An Al_Ge center in krieselite (Al₂GeO₄F₂) (under the most favorable growth conditions for the defect) was studied in r2SCAN with HSE06 band edges (remark: further charges may be stable), where its defect formation energy with E_F halfway between the VBM and CBM equals 0.10 eV.